{"formula": "BaMn2Sb2O", "sg": "P4/mmm", "xc": "HSE06", "theoretical energy gap [eV]": 0.0}
{"formula": "Ru-Cu-Ti compound RuCuTi₂", "sg": "Fm3̄m", "case": "constrained to the RuCuAl₂ lattice", "xc": "r2SCAN", "theoretical energy gap [eV]": 0.0}